## 3-fold coordinated fluorine atom in a 4 nm HfO₂ dielectric (1.205 nm SiO₂ underlayer, +0.4 V dipole)
HSE06 trap levels in multiphonon rate equations with Poisson's equation results
log10 of the threshold drift in mV: -0.242